Relaxed structures from a DFT study of these cases:
- C on O's site with added H near the interface of amorphous Al2O3 on amorphous InGaZnO4
- C on O's site near the interface of amorphous Al2O3 on amorphous InGaZnO4

They can include metastable forms and reference structures, such as a clean host or a free molecule. Learned potentials proposed many of the starting structures, and made any amorphous part.

A periodic cell (Al52CGa20HIn20O157Zn20, charge +7), relaxed in r2SCAN:
271
Lattice="11 0 0 0 11 0 0 0 25.6374" pbc="T T T"
Ga 8.497 3.615 0.139
O 0.344 10.193 0.113
O 7.59 9.585 0.196
Zn 3.592 0.604 0.52
In 2.681 3.929 0.466
Zn 6.995 0.361 0.707
O 9.261 5.238 0.864
O 6.014 7.314 0.928
In 3.724 7.563 0.862
Ga 5.757 5.13 1.015
In 0.21 6.096 1.034
In 9.424 9.24 1
O 1.53 7.858 1.134
O 5.84 3.15 1.157
O 3.944 5.454 1.195
O 3.312 9.95 1.44
Zn 0.025 2.653 1.469
O 9.114 2.647 1.659
O 3.354 2.114 1.807
Zn 1.433 9.976 1.75
O 1.104 4.224 2.001
O 5.86 0.373 2.395
O 0.866 1.006 2.375
Ga 5.243 2.147 2.508
O 8.868 10.679 2.474
Zn 8.533 5.516 2.585
O 8.847 7.702 2.63
O 6.418 5.407 2.777
O 4.293 7.858 2.895
In 6.501 7.551 3.077
O 0.572 6.573 3.194
In 4.353 9.988 3.187
Ga 10.429 0.269 3.259
Ga 2.374 1.77 3.373
Zn 2.48 7.308 3.425
O 0.316 9.554 3.438
Zn 8.843 2.877 3.553
Ga 10.364 7.881 3.724
Ga 1.273 4.745 3.78
Zn 4.761 4.84 3.886
O 7.079 2.146 3.964
O 4.434 2.766 4.05
In 7.391 0.052 4.06
O 9.023 4.676 4.238
O 2.991 5.511 4.161
O 2.975 0.201 4.34
O 5.995 9.387 4.323
O 1.452 2.956 4.367
O 9.785 1.363 4.553
Zn 1.631 9.758 5.04
O 6.958 7.086 5.152
O 2.821 8.254 5.161
Ga 5.87 2.622 5.28
O 10.194 7.942 5.509
O 5.795 4.428 5.587
O 0.703 5.191 5.556
In 7.78 5.162 5.784
O 8.244 10.33 5.852
In 5.09 8.216 6.022
Zn 3.857 0.573 6.093
Zn 0.76 3.268 6.1
In 2.495 6.265 6.15
O 5.761 1.05 6.159
In 8.36 8.261 6.37
In 9.966 0.649 6.497
O 0.623 10.371 6.549
Zn 10.583 6.302 6.581
O 2.76 2.065 6.836
O 4.338 6.544 6.965
O 4.365 9.976 7.088
O 10.614 2.51 7.34
C 3.105 3.187 7.313
O 2.338 4.182 7.303
O 8.818 6.305 7.284
Zn 5.458 5.045 7.52
O 1.121 7.22 7.492
O 6.658 8.613 7.514
O 7.371 4.048 7.644
In 6.732 10.753 7.601
Ga 0.589 9.031 7.792
O 4.288 3.308 7.902
O 8.63 0.681 8.071
O 9.935 8.903 8.624
In 7.932 2.477 8.832
Ga 3.63 9.798 8.754
O 6.128 1.325 9.024
Zn 8.275 5.357 8.99
O 1.912 9.213 9.092
Ga 4.47 1.937 9.184
O 6.057 5.812 9.238
Zn 1.982 7.107 9.232
O 3.362 0.554 9.34
In 0.15 2.772 9.32
In 6.564 7.992 9.576
O 4.57 8.59 9.745
O 7.264 9.951 9.815
O 0.175 0.757 9.859
O 9.299 3.736 9.862
In 9.346 10.724 9.925
Ga 9.959 7.812 10.2
O 8.32 6.91 10.26
O 3.273 6.316 10.403
O 0.43 6.794 10.402
O 1.382 3.91 10.472
Ga 4.848 5.357 10.531
O 4.447 3.24 10.635
Zn 1.831 10.987 10.553
O 8.191 1.373 10.718
Zn 6.526 0.364 10.883
H 4.937 2.676 11.328
O 9.879 9.278 11.35
Ga 3.922 8.037 11.459
Ga 2.611 3.13 11.567
O 2.929 9.778 11.8
O 2.24 1.429 11.912
In 9.007 2.782 11.933
In 1.551 5.861 11.885
O 5.627 5.996 12.03
O 5.337 1.261 12.137
Zn 7.626 6.285 12.115
O 5.443 8.745 12.257
O 8.366 4.596 12.595
O 2.947 4.481 12.675
Zn 4.586 10.508 12.736
O 2.812 7.366 12.812
O 10.165 1.342 12.884
Ga 9.618 8.925 13.122
Ga 0.963 1.244 13.209
O 8.058 7.886 13.193
Ga 1.989 9.06 13.281
O 0.322 8.174 13.443
Zn 4.558 5.112 13.455
O 0.272 5.493 13.55
Ga 5.968 2.007 13.719
O 7.806 2.189 13.795
Ga 6.453 8.575 13.803
O 5.915 3.833 13.942
O 1.331 10.687 14.017
O 6.141 10.379 14.15
Al 7.732 4.11 14.184
O 1.015 2.708 14.276
Al 10.989 4.09 14.511
Al 0.473 6.884 14.634
O 9.443 9.961 14.607
In 9.282 1.054 14.887
O 3.084 9.175 14.909
O 9.344 3.803 15.034
O 7.423 5.651 15.094
O 4.157 5.807 15.298
O 5.673 7.718 15.325
O 5.308 1.548 15.401
O 1.974 6.759 15.495
Al 3.651 7.581 15.47
O 10.136 7.178 15.694
Al 1.958 10.388 15.702
Al 6.143 0.03 15.781
O 3.071 3.458 15.827
Al 5.828 5.812 15.925
Al 2.491 5.105 16.048
Al 1.423 2.562 16.105
O 0.695 4.358 16.135
Al 9.818 8.967 16.06
O 2.219 1.017 16.248
Al 8.556 6.518 16.213
O 7.804 0.344 16.297
Al 4.587 2.842 16.429
O 8.183 8.313 16.417
O 0.455 9.618 16.385
O 10.528 1.929 16.461
O 5.714 4.198 16.813
Al 9.649 3.504 16.853
O 5.481 9.818 16.862
Al 6.534 8.337 16.996
O 8.864 5.128 17.305
O 3.873 7.717 17.306
O 7.99 2.803 17.36
O 6.68 6.483 17.422
O 2.689 10.16 17.59
Al 7.217 4.333 17.741
O 2.5 5.292 17.804
Al 7.889 1.14 17.869
O 4.262 1.951 17.893
Al 4.155 9.353 17.904
Al 2.611 1.063 18.113
O 1.523 2.603 18.053
Al 0.932 9.588 18.101
Al 2.71 6.905 18.399
O 10.296 3.505 18.595
Al 1.174 4.35 18.627
O 1.376 7.985 18.641
O 10.183 9.101 18.601
O 6.456 0.554 18.693
Al 10.915 1.801 18.744
O 9.347 0.829 18.801
O 6.747 8.567 18.771
O 0.903 0.215 18.861
O 0.117 5.75 18.974
Al 7.226 6.862 19.21
Al 9.447 5.074 19.322
Al 10.698 7.456 19.349
Al 5.056 1.545 19.434
O 7.452 4.766 19.428
O 8.951 6.863 19.392
O 4.533 9.373 19.657
Al 9.48 10.303 19.679
O 3.346 0.862 19.846
Al 6.387 10.019 19.836
O 3.522 6.745 19.93
O 2.003 4.251 20.27
O 5.865 2.879 20.399
O 5.982 6.457 20.405
O 0.511 1.908 20.526
O 8.006 10.189 20.557
Al 4.851 7.799 20.721
Al 0.998 0.206 20.772
Al 6.122 4.696 20.809
O 5.561 0.396 20.904
O 2.1 9.817 20.988
Al 3.792 10.493 20.96
O 9.72 4.774 21.087
Al 2.996 5.504 21.054
O 0.113 7.496 21.072
O 10.483 10.379 21.087
Al 1.427 3.05 21.425
O 6.167 8.834 21.498
Al 6.492 1.746 21.68
O 4.424 4.685 21.731
Al 1.697 8.151 21.82
Al 0.125 5.785 21.891
O 3.658 8.192 22.01
O 8.178 2.225 22.099
O 1.893 6.307 22.14
Al 7.621 9.538 22.145
Al 8.738 3.956 22.301
O 7.161 4.828 22.326
O 2.829 2.417 22.361
O 0.62 4.018 22.581
O 0.98 0.467 22.785
Al 10.533 10.066 22.808
O 3.952 10.874 22.78
Al 4.19 3.395 22.91
O 9.074 8.925 22.951
O 7.099 0.054 23.084
O 5.648 2.39 23.108
Al 2.615 0.887 23.229
O 0.765 8.828 23.305
O 10.226 5.976 23.411
Al 8.39 1.316 23.646
Al 4.239 7.939 23.611
Al 6.678 5.737 23.772
Al 5.431 10.802 23.762
O 9.818 0.358 23.948
Al 9.428 7.419 23.88
O 9.264 3.629 24.009
O 5.156 6.518 23.96
Al 0.018 4.138 24.198
O 7.72 7.106 24.276
O 5.444 9.115 24.287
Al 0.448 0.822 24.696
O 4.122 3.453 24.678
O 2.892 8.174 24.699
O 2.249 0.889 24.901
Al 5.785 2.639 24.995
Al 1.122 8.549 25.043
O 7.574 1.933 25.124
O 6.782 4.544 25.123
O 1.194 5.083 25.144
O 5.287 0.817 25.219
O 0.288 2.543 25.176
Al 6.674 8.218 25.2
O 10.349 7.804 25.391

A periodic cell (Al52CGa20HIn20O157Zn20, charge +7), relaxed in r2SCAN:
271
Lattice="11 0 0 0 11 0 0 0 25.6374" pbc="T T T"
Ga 8.452 3.597 0.119
O 0.327 10.146 0.132
O 7.577 9.569 0.165
In 2.682 3.899 0.514
Zn 3.604 0.598 0.619
O 9.226 5.222 0.822
In 3.819 7.537 0.85
Zn 7.015 0.33 0.887
O 6.045 7.265 0.918
In 0.171 6.05 1.024
In 9.381 9.227 1.021
Ga 5.758 5.102 1.066
O 5.78 3.129 1.237
O 3.945 5.433 1.204
O 1.575 7.788 1.224
Zn 10.913 2.701 1.425
O 3.219 9.962 1.541
O 9.027 2.655 1.674
Zn 1.348 9.937 1.792
O 3.338 2.11 1.935
O 1.064 4.172 2.027
O 0.657 0.995 2.337
O 8.596 10.74 2.416
O 5.719 0.362 2.537
Zn 8.516 5.543 2.537
O 8.734 7.723 2.632
Ga 5.258 2.183 2.687
O 6.425 5.453 2.823
O 4.348 7.81 2.886
In 6.521 7.609 3.126
Ga 10.165 0.29 3.188
O 0.366 6.499 3.161
Zn 2.314 7.347 3.151
Ga 2.134 1.633 3.27
O 0.045 9.566 3.348
In 4.209 9.886 3.325
Zn 8.711 2.939 3.559
Ga 1.242 4.765 3.777
Ga 10.228 7.835 3.766
O 6.898 2.281 3.943
Zn 4.79 5.059 3.946
O 2.943 5.615 4.059
In 7.176 0.13 4.228
O 9.044 4.736 4.178
O 2.845 0.221 4.346
O 4.471 2.959 4.255
O 1.722 3 4.395
H 3.499 3.045 4.417
O 5.918 9.372 4.412
O 9.691 1.428 4.513
O 2.516 8.354 4.82
Zn 1.395 9.848 4.973
O 7.086 7.2 5.27
Ga 6.166 2.772 5.638
O 5.771 4.65 5.633
O 0.755 5.195 5.574
O 10.176 7.861 5.556
In 7.825 5.215 5.75
O 8.242 10.352 5.9
Zn 3.896 0.559 6.042
O 5.831 0.971 6.023
In 2.435 6.537 5.957
Zn 0.915 3.282 6.125
In 5.383 8.252 6.206
In 9.916 0.785 6.474
O 0.512 10.421 6.54
O 7.664 3.244 6.702
Zn 10.595 6.225 6.652
In 8.51 8.326 6.658
O 2.751 1.987 6.785
O 4.207 6.745 6.957
O 4.358 9.947 7.035
C 3.216 3.096 7.209
O 10.705 2.574 7.328
O 2.505 4.131 7.291
Zn 5.185 5.169 7.429
O 8.816 6.183 7.372
O 1.121 7.275 7.47
O 4.473 3.144 7.606
In 6.811 10.86 7.659
O 6.785 8.707 7.779
Ga 0.6 9.092 7.789
O 8.709 0.746 8.125
O 9.912 8.894 8.571
In 7.963 2.656 8.669
Ga 3.672 9.82 8.723
O 6.199 1.494 8.978
O 6.211 5.13 9.047
Zn 8.223 5.514 9.127
O 1.935 9.264 9.068
Ga 4.518 2.047 9.246
Zn 2.023 7.12 9.192
O 3.499 0.566 9.338
In 0.151 2.865 9.31
O 9.267 3.93 9.684
O 4.594 8.567 9.686
O 0.266 0.838 9.851
O 7.346 10.243 9.963
In 9.423 10.89 9.991
In 6.615 8.372 10.052
Ga 9.988 7.875 10.193
O 3.341 6.307 10.318
O 8.267 7.069 10.322
O 4.157 3.425 10.375
Ga 4.88 5.181 10.362
O 0.448 6.84 10.377
Zn 1.944 0.053 10.534
O 8.302 1.616 10.633
O 1.173 3.893 10.729
Zn 6.606 0.734 10.912
O 9.917 9.341 11.332
Ga 3.944 7.939 11.395
Ga 2.692 3.146 11.537
O 5.652 5.969 11.825
O 3.017 9.736 11.78
O 2.291 1.44 11.916
In 1.536 5.823 11.868
In 9.108 2.871 11.958
Zn 7.61 6.275 12.139
O 5.579 8.649 12.109
O 5.313 1.24 12.172
O 8.448 4.652 12.619
O 2.938 4.481 12.711
Zn 4.651 10.485 12.654
O 2.845 7.332 12.776
O 10.184 1.336 12.861
Ga 9.669 8.945 13.108
Ga 0.998 1.247 13.187
O 8.102 7.897 13.165
Zn 4.574 5.159 13.347
Ga 2.044 9.046 13.255
O 0.359 8.169 13.427
O 0.277 5.489 13.565
Ga 5.932 2.099 13.667
O 7.798 2.22 13.749
Ga 6.489 8.545 13.785
O 5.946 3.92 13.923
O 1.363 10.673 13.986
O 6.102 10.307 14.118
Al 7.768 4.118 14.183
O 1.011 2.679 14.297
Al 0.015 4.082 14.524
Al 0.488 6.883 14.634
O 9.457 9.973 14.591
In 9.276 1.079 14.868
O 3.085 9.138 14.907
O 9.366 3.76 15.034
O 7.467 5.659 15.085
O 4.172 5.787 15.273
O 5.69 7.693 15.293
O 5.322 1.557 15.353
O 1.986 6.736 15.499
Al 3.663 7.552 15.476
Al 6.129 0.017 15.727
O 10.146 7.18 15.69
Al 1.962 10.366 15.684
O 3.08 3.43 15.841
Al 5.848 5.774 15.887
Al 2.511 5.081 16.044
Al 9.823 8.968 16.038
Al 1.431 2.533 16.115
O 0.704 4.333 16.154
Al 8.571 6.515 16.237
O 7.788 0.342 16.261
O 2.23 0.987 16.252
Al 4.599 2.813 16.427
O 8.193 8.317 16.415
O 0.458 9.608 16.384
O 10.535 1.898 16.477
O 5.736 4.17 16.794
O 5.488 9.808 16.842
Al 9.668 3.477 16.864
Al 6.54 8.323 16.985
O 8.88 5.101 17.304
O 3.897 7.695 17.309
O 8.006 2.773 17.367
O 6.702 6.465 17.397
O 2.699 10.13 17.595
Al 7.231 4.304 17.736
O 2.512 5.27 17.805
Al 7.894 1.103 17.856
O 4.287 1.911 17.889
Al 4.174 9.337 17.907
Al 2.624 1.03 18.118
O 1.534 2.571 18.063
Al 0.94 9.561 18.101
Al 2.728 6.882 18.402
O 10.305 3.476 18.61
Al 1.191 4.322 18.636
O 1.385 7.954 18.639
O 10.199 9.077 18.627
O 6.474 0.517 18.708
Al 10.922 1.768 18.748
O 9.35 0.791 18.8
O 6.741 8.538 18.766
O 0.913 0.184 18.873
O 0.13 5.716 19.012
Al 7.224 6.83 19.204
Al 9.453 5.043 19.338
Al 5.071 1.51 19.441
O 7.449 4.737 19.425
O 8.954 6.832 19.383
Al 10.706 7.43 19.358
O 4.536 9.347 19.668
Al 9.488 10.277 19.701
Al 6.396 9.984 19.848
O 3.36 0.837 19.852
O 3.526 6.714 19.939
O 2.023 4.21 20.277
O 5.866 2.844 20.423
O 5.981 6.423 20.404
O 0.519 1.876 20.542
O 8.013 10.146 20.576
Al 4.852 7.769 20.729
Al 1.005 0.177 20.78
Al 6.117 4.663 20.818
O 5.563 0.359 20.918
O 2.109 9.801 21.02
Al 3.805 10.476 20.985
O 9.699 4.751 21.111
Al 3.001 5.471 21.065
O 0.11 7.477 21.084
O 10.489 10.363 21.114
Al 1.44 3.017 21.439
O 6.171 8.791 21.507
Al 6.473 1.71 21.715
O 4.421 4.646 21.757
Al 1.695 8.125 21.836
Al 0.125 5.759 21.896
O 3.654 8.163 22.022
O 8.161 2.173 22.141
O 1.894 6.28 22.141
Al 7.62 9.498 22.164
Al 8.719 3.904 22.311
O 7.145 4.782 22.341
O 2.824 2.378 22.396
O 0.622 3.996 22.581
O 0.982 0.432 22.846
Al 10.537 10.042 22.837
O 3.962 10.849 22.821
Al 4.186 3.358 22.947
O 9.079 8.895 22.976
O 7.082 0 23.115
O 5.629 2.333 23.154
Al 2.622 0.855 23.286
O 0.766 8.791 23.333
O 10.272 5.965 23.441
Al 4.225 7.903 23.622
Al 8.356 1.249 23.689
Al 6.664 5.692 23.79
Al 5.428 10.77 23.833
Al 9.441 7.389 23.903
O 9.807 0.324 23.982
O 9.252 3.639 24.016
O 5.144 6.481 23.966
Al 0.011 4.129 24.193
O 7.726 7.06 24.271
O 5.422 9.069 24.317
Al 0.447 0.797 24.715
O 4.103 3.397 24.719
O 2.886 8.134 24.737
O 2.255 0.861 24.967
Al 5.761 2.585 25.065
Al 1.126 8.518 25.074
O 7.553 1.902 25.159
O 0.269 2.521 25.169
O 6.744 4.5 25.152
O 1.197 5.04 25.17
Al 6.684 8.181 25.194
O 5.293 0.765 25.307
O 10.361 7.773 25.437

A periodic cell (Al52CGa20HIn20O157Zn20, charge +7), relaxed in r2SCAN:
271
Lattice="11 0 0 0 11 0 0 0 25.6374" pbc="T T T"
Ga 8.466 3.597 0.12
O 0.33 10.155 0.145
O 7.569 9.566 0.171
In 2.699 3.894 0.543
Zn 3.607 0.612 0.646
O 9.246 5.223 0.837
Zn 7.003 0.329 0.89
O 6.056 7.26 0.913
In 3.83 7.521 0.861
In 9.384 9.243 1.009
Ga 5.78 5.109 1.064
In 0.182 6.054 1.07
O 5.774 3.141 1.226
O 3.963 5.425 1.244
O 1.579 7.789 1.245
Zn 10.934 2.723 1.439
O 3.196 10.004 1.602
O 9.047 2.66 1.673
Zn 1.33 9.971 1.811
O 3.332 2.135 1.97
O 1.095 4.159 2.11
O 0.682 1.02 2.376
O 8.601 10.766 2.393
O 5.702 0.382 2.536
Zn 8.532 5.558 2.548
O 8.759 7.739 2.622
Ga 5.262 2.203 2.682
O 6.452 5.468 2.82
O 4.365 7.814 2.885
In 6.543 7.635 3.105
Ga 10.157 0.322 3.18
O 0.378 6.503 3.216
Zn 2.303 7.371 3.152
Ga 2.14 1.679 3.325
O 0.04 9.598 3.37
In 4.165 9.884 3.383
Zn 8.715 2.974 3.55
Ga 10.229 7.86 3.781
O 6.894 2.341 3.898
Ga 1.264 4.771 3.857
Zn 4.789 5.121 3.922
O 2.939 5.658 4.092
In 7.173 0.177 4.205
O 9.079 4.758 4.193
O 4.486 2.992 4.263
O 5.93 9.411 4.372
O 2.879 0.312 4.459
O 9.707 1.47 4.506
O 1.732 2.982 4.54
H 3.532 3.083 4.496
O 2.545 8.442 4.777
Zn 1.381 9.892 4.989
O 7.137 7.247 5.235
Ga 6.141 2.837 5.591
O 5.743 4.729 5.62
O 10.215 7.875 5.57
O 0.815 5.15 5.687
In 7.818 5.256 5.737
O 8.258 10.318 5.815
O 5.915 1.005 5.957
In 2.479 6.61 5.973
Zn 3.984 0.68 6.06
Zn 0.578 3.23 6.079
In 5.476 8.37 6.165
In 9.828 0.703 6.447
O 0.525 10.47 6.563
O 7.606 3.306 6.662
Zn 10.611 6.237 6.671
In 8.549 8.344 6.682
O 4.232 7.005 6.931
O 4.485 10.094 7.108
O 4.017 2.524 7.259
O 10.322 2.594 7.299
O 3.247 4.62 7.347
C 3.016 3.392 7.437
Zn 5.154 5.365 7.366
O 8.821 6.193 7.368
O 1.131 7.313 7.45
O 1.882 2.903 7.713
In 6.723 10.874 7.695
O 6.826 8.728 7.79
Ga 0.598 9.122 7.797
O 8.636 0.649 8.112
In 8.061 2.644 8.561
O 9.908 8.882 8.552
Ga 3.699 9.765 8.741
O 6.174 1.604 8.904
O 6.138 5.165 8.98
Ga 4.439 1.983 9.122
Zn 8.158 5.504 9.105
O 1.943 9.256 9.059
In 0.181 2.84 9.213
Zn 1.993 7.129 9.188
O 3.526 0.473 9.415
O 9.267 3.959 9.66
O 4.593 8.489 9.684
O 0.237 0.802 9.762
O 7.257 10.299 9.994
In 9.371 10.901 10.007
In 6.611 8.396 10.08
O 4.019 3.424 10.155
Ga 9.962 7.857 10.174
Ga 4.815 5.161 10.301
O 3.279 6.285 10.308
O 8.238 7.066 10.3
O 0.425 6.83 10.365
Zn 1.902 0.015 10.508
O 8.3 1.661 10.584
O 1.042 3.834 10.786
Zn 6.569 0.871 10.872
O 9.881 9.331 11.306
Ga 2.648 3.108 11.447
Ga 3.939 7.892 11.407
In 1.523 5.789 11.844
O 5.606 5.95 11.765
O 3.011 9.7 11.769
O 2.265 1.409 11.872
In 9.18 2.948 11.851
Zn 7.563 6.269 12.117
O 5.561 8.634 12.115
O 5.275 1.278 12.167
O 2.972 4.439 12.605
O 8.446 4.67 12.594
Zn 4.649 10.495 12.604
O 10.181 1.381 12.816
O 2.832 7.297 12.786
O 8.081 7.892 13.144
Ga 9.654 8.931 13.086
Ga 0.99 1.247 13.165
Ga 2.041 9.036 13.246
Zn 4.557 5.144 13.326
O 0.349 8.165 13.408
O 0.293 5.474 13.557
Ga 5.928 2.112 13.662
O 7.791 2.232 13.716
Ga 6.478 8.554 13.783
O 5.945 3.936 13.916
O 1.356 10.672 13.971
O 6.09 10.316 14.102
Al 7.776 4.112 14.152
O 1.023 2.669 14.29
Al 0.019 4.068 14.513
Al 0.491 6.878 14.615
O 9.451 9.986 14.553
In 9.26 1.103 14.825
O 3.067 9.128 14.904
O 9.368 3.755 15.018
O 7.473 5.653 15.071
O 5.323 1.564 15.349
O 4.166 5.783 15.258
O 5.687 7.69 15.288
O 1.976 6.73 15.503
Al 3.654 7.545 15.47
Al 6.126 0.021 15.714
O 10.139 7.185 15.656
Al 1.948 10.365 15.672
O 3.077 3.428 15.842
Al 5.85 5.766 15.865
Al 2.503 5.077 16.047
Al 9.815 8.976 15.994
Al 1.428 2.524 16.11
O 0.699 4.325 16.148
O 7.788 0.347 16.243
Al 8.572 6.515 16.22
O 2.229 0.98 16.25
Al 4.599 2.814 16.424
O 8.194 8.322 16.401
O 0.442 9.612 16.38
O 10.533 1.896 16.463
O 5.736 4.172 16.79
O 5.488 9.809 16.835
Al 9.675 3.48 16.853
Al 6.54 8.322 16.975
O 8.89 5.106 17.294
O 3.896 7.691 17.305
O 8.011 2.777 17.36
O 6.709 6.463 17.385
O 2.693 10.125 17.596
Al 7.238 4.311 17.723
Al 7.9 1.104 17.841
O 2.507 5.267 17.808
O 4.288 1.909 17.886
Al 4.173 9.335 17.901
Al 2.625 1.026 18.113
O 1.534 2.567 18.062
Al 0.931 9.557 18.096
Al 2.727 6.881 18.4
O 10.308 3.477 18.608
Al 1.191 4.317 18.642
O 1.383 7.952 18.637
O 6.482 0.519 18.705
Al 10.922 1.769 18.745
O 10.206 9.077 18.653
O 9.351 0.793 18.799
O 6.744 8.537 18.759
O 0.913 0.182 18.874
O 0.134 5.714 19.029
Al 7.228 6.83 19.195
Al 9.456 5.04 19.343
Al 5.076 1.51 19.435
O 7.455 4.734 19.418
O 8.957 6.829 19.39
Al 10.707 7.431 19.367
O 4.54 9.347 19.666
Al 9.492 10.284 19.709
O 3.363 0.835 19.85
Al 6.401 9.985 19.842
O 3.525 6.717 19.94
O 2.026 4.207 20.283
O 5.868 2.844 20.424
O 5.983 6.422 20.396
O 0.525 1.877 20.546
O 8.015 10.147 20.579
Al 4.854 7.77 20.728
Al 1.011 0.178 20.771
Al 6.123 4.663 20.812
O 5.567 0.358 20.918
O 2.113 9.805 21.031
Al 3.811 10.479 20.984
O 9.707 4.747 21.121
Al 3.005 5.472 21.066
O 0.114 7.478 21.095
O 10.492 10.377 21.126
Al 1.443 3.017 21.447
O 6.176 8.786 21.51
Al 6.473 1.712 21.715
O 4.427 4.649 21.76
Al 1.699 8.126 21.842
Al 0.134 5.758 21.9
O 3.659 8.161 22.028
O 1.903 6.281 22.147
O 8.161 2.17 22.151
Al 7.625 9.494 22.165
Al 8.722 3.899 22.316
O 7.149 4.782 22.339
O 2.828 2.375 22.402
O 0.638 3.999 22.597
Al 10.546 10.051 22.846
O 3.965 10.849 22.825
O 0.983 0.436 22.869
Al 4.186 3.361 22.949
O 9.089 8.899 22.983
O 7.083 10.994 23.122
O 5.629 2.334 23.156
Al 2.627 0.855 23.298
O 0.775 8.794 23.346
O 10.299 5.968 23.457
Al 4.228 7.905 23.629
Al 8.352 1.239 23.695
Al 6.675 5.695 23.787
Al 5.428 10.772 23.837
Al 9.458 7.392 23.909
O 9.808 0.326 23.998
O 9.262 3.651 24.021
O 5.157 6.489 23.981
Al 0.019 4.149 24.207
O 7.739 7.061 24.267
O 5.421 9.072 24.322
Al 0.452 0.809 24.721
O 4.107 3.41 24.723
O 2.894 8.136 24.759
O 2.265 0.869 24.983
Al 5.763 2.589 25.062
Al 1.13 8.521 25.088
O 7.554 1.905 25.162
O 0.273 2.531 25.184
O 6.763 4.508 25.153
O 1.202 5.033 25.223
Al 6.687 8.177 25.185
O 5.287 0.769 25.311
O 10.372 7.775 25.448
